Compound  Symmetry  Case  Theory  Remark  Electron affinity [eV]  experiment
ZrSeS2  -  sheet  HSE06@PBE  doubtful  4.29  -
SnPbGe6S3Se5  -  nanosheet  DFT (PBE)  doubtful  3.63  -
α-LiSiNO(1 0 0) surface  -  10.5 Å film  HSE06@PBE  -  1.97  -
monoclinic Bi2InSbS6  Cm  nanosheet, 2 layers  HSE06@PBE  doubtful  5.03  -
monoclinic WMo2S6  Cm  nanosheet, 2 layers  DFT (PBEsol)  doubtful  4.34  -
BPC2  -  (110) surface slab, about 11 Å thick ({112} on the underlying tetragonal axes), with In for the outermost B  PBEsol+D3  -  4.50  -
hexagonal tungsten dioxide  P6_3/mmc  nanosheet, 4 layers  PBE0@PBE  -  4.33  -
orthorhombic ZrGeTe4(1 1 0) surface  Cmc2_1  3.9 Å film  PBE0@PBE  -  3.01  -
Li2TaNbO6  R-3  (11-20) surface, 7.7 Å film  DFT (PBE)  -  4.27  -
germanium carbide  -  neutral V_C in a sheet, 32-atom cell  DFT (PBE)  doubtful  3.94  -
alpha-titanium trichloride  -  nanosheet, 1 layer  r2SCAN+rVV10  -  5.27  -
monoclinic W3S4Se2  Cm  nanosheet, 1 layer  PBE+D3(BJ)  doubtful  3.35  -
orthorhombic hafnium oxide(0 0 1) surface  Pbca  10.1 Å film  optB88-vdW  -  3.91  HfO2 (phase not stated): electron affinity = 2.5 eV
Ge3Bi3SbAs2Se12  -  sheet  r2SCAN+rVV10  doubtful  4.72  -
rhombohedral alumina(11-20) surface  R3m  7.5 Å film  r2SCAN meta-GGA  -  2.98  Al2O3 (phase not stated): electron affinity = 1.92 eV
orthorhombic YScInN3(0 1 0) surface  Imm2  4.7 Å film  r2SCAN meta-GGA  -  2.14  -